Simulation summary

With LDA, we obtain for a (010)-oriented Ga₂Al₂NP₃ surface (space group Cm) (5.5 Å thick layer) a computed minimum direct band gap of 0.559 eV. With PBEsol, we obtain for Cd₂Ge₂PAs₃ (space group C2) a mean As–neighbor distance (4 nearest neighbors) of 2.536 Å. Calculations on Er substituting for Y in Y2NiAs2 (space group P63/mmc) (1 in 12) with MS1 yield a density of states N(E) averaged over approximately E_F ± 0.4 eV of 0.382 states/eV per atom, a spin polarization near E_F of -28.38 %, a net μ_spin per cell of 2.873 Bohr magnetons and a maximum site-projected spin moment of 2.811 Bohr magnetons. Calculations on a neutral Ni vacancy (site 2 of 3) in Ba6Ni5O15 (space group R32) (26-atom cell) with SOGGA yield a computed largest energy gap near the Fermi level of 0.846 eV and a computed E_gap (HOMO-LUMO) of 0.000 eV. With rev-vdW-DF2, we obtain for a vanadium substitutional on Ta in Ta₂PdS₆ (space group C2/m) (25% V substitution) a density of states N(E) averaged over approximately E_F ± 0.4 eV of 0.174 states/eV per atom. With HSE06+D3(BJ), we obtain for a Se substitutional on Te in RhTe₆Br₃ (space group R3̄c) (4.17% Se substitution) a computed largest energy gap near the Fermi level of 1.763 eV and a computed E_gap (HOMO-LUMO) of 1.763 eV. Calculations on neutral N on the P site in V₄CP₂N (space group P3̄m1) (32-atom host supercell) with r2SCAN yield an average outward breathing displacement of the defect's nearest neighbours of -0.106 Å and a maximum displacement of a host atom from its unrelaxed position of 0.204 Å. With HSE06, we obtain for a (001) surface slab of ScGaAl (film thickness ~8 Å, plane indexed on the ordered lattice) a computed E_gap of 0.0 eV. With PBEsol, we obtain for YTiPt (space group P-62m) a 589 nm reflectivity of 52.87 %, a real part of the complex refractive index at 589 nm of 2.913, an imaginary part of the refractive index at 589 nm of 3.068, a real part of the complex refractive index at 193 nm of 1.194 and an imaginary part of the refractive index at 193 nm of 1.844. Calculations on the (10-11) surface of V2Ru (space group P-3m1) (10.7 Å film) with PBEsol yield a computed E_gap of 0.0 eV. With r2SCAN, we obtain for the (100) surface of CaNi4Sb2 (space group P42/mnm) (11.3 Å film) a density of states N(E) averaged over approximately E_F ± 0.2 eV of 0.805 states/eV per atom. Calculations on a (0001) surface slab of Mn₂Ga₂Sn (around 15 Å in thickness, indices relative to the ordered structure's axes, outermost Ga exchanged for Pb) with WC yield a computed E_gap of 0.0 eV. Calculations on a P substitutional on Se (site 2 of 5) in a sheet of ordered W₀.₄Mo₀.₆Se₂ (sublattice concentration 1/20) with r2SCAN yield a net μ_spin per cell of 1 Bohr magnetons. With MACE-MPA-0 (machine-learned potential), we obtain for a (112̄0)-oriented epsilon-Fe2N-type tungsten semicarbide surface (5.2 Å thick layer) a surface energy γ of 3.8 J m⁻². Calculations on a (110) surface slab of Ca₂Pd₃ (approx. thickness 9 Å, La instead of the outermost Ca) with optPBE-vdW yield a density of states N(E) averaged over approximately E_F ± 0.2 eV of 0.414 states/eV per atom. With PBEsol, we obtain for a (100) surface slab of CaAuGa (around 8 Å in thickness, indices relative to the ordered structure's axes, outermost Ca exchanged for Y) a density of states N(E) averaged over approximately E_F ± 0.2 eV of 0.626 states/eV per atom.